Simulation summary

r2SCAN meta-GGA gives the (100) surface of BaCaSn (Pnma) a surface energy of 0.57 J/m².

r²SCAN+rVV10 gives the Te17Se12 (010) surface (P1) a surface energy of 0.23 J/m².

r2SCAN meta-GGA predicts that the HfTiAs (114) surface (I4/mmm) has a surface energy of 1.96 J/m².

Experiment gives V (bcc, Im-3m) a mean surface energy of 2.5 J/m². DFT (PBEsol) gives the body-centered cubic V (100) surface a surface energy of 2.70 J/m².

r2SCAN meta-GGA predicts that the (010) surface of ScGe (Pnma) has a surface energy of 1.20 J/m².

r²SCAN+rVV10 gives the GaAlAsP (001) surface (I212121) a surface energy of 1.21 J/m².

r2SCAN meta-GGA predicts that the (010) surface of Zr3Ga3Al (Cmcm) has a surface energy of 1.15 J/m².

r2SCAN meta-GGA gives the Ti4VGa3 (101) surface (I4/mmm) a surface energy of 2.15 J/m².

r²SCAN+rVV10 predicts that the (100) surface of HgIn4Te2Se (P2/m) (remark: perhaps lowered by a distortion) has a surface energy of 0.56 J/m².

DFT (PBEsol) predicts that the (21-31) surface of NbS (P-6m2) has a surface energy of 1.24 J/m².

r2SCAN meta-GGA predicts that the BaPd3Au2 (010) surface (Cmmm) has a surface energy of 1.14 J/m².

r2SCAN meta-GGA gives the Nd3FeO6 (110) surface (Cmc21) a surface energy of 1.03 J/m².

r²SCAN+rVV10 predicts that the ZrCuSn (210) surface (Pnma) has a surface energy of 1.72 J/m².

r2SCAN meta-GGA gives the MnNiAs (112) surface (Pnma) a surface energy of 1.01 J/m².

r2SCAN meta-GGA predicts that the CaZnSn (20-23) surface (P63/mmc) has a surface energy of 0.82 J/m².

r²SCAN+rVV10 gives the (311) surface of rock-salt GaTe (Fm-3m) a surface energy of 0.51 J/m².